First-principles data

Ca₂SiF₈ (C2/m, No. 12) was studied in r²SCAN, where its calculated bandgap energy equals 8.2 eV. Within PBEsol+DMFT, TiTa₂Mo₃ (P4/mmm, No. 123) is found to have a calculated bandgap energy of 0.0 eV. Within HSE06, CsZnBiBr6 (P312) (on the lattice of CsCdBiBr6) is found to have a calculated bandgap energy of 4.2 eV. Within DD-RSH-CAM, orthorhombic potassium metaniobate is found to have a calculated bandgap energy of 4.4 eV. Ca₆ZrSe₈ (Fm-3m, No. 225) (biaxial ε_∥ = +1.2%, (111) plane) was studied in HSE06, where its calculated bandgap energy equals 2.5 eV. NiAs-type scandium monotelluride (P6₃/mmc, No. 194) was studied in HISS, where its calculated bandgap energy equals 0.0 eV. Within N12-SX, La2InGe (Fm-3m) is found to have a calculated bandgap energy of 0.0 eV. potassium azide (P4/mmm, No. 123) was studied in DD-r²SCANH, where its calculated bandgap energy equals 7.1 eV.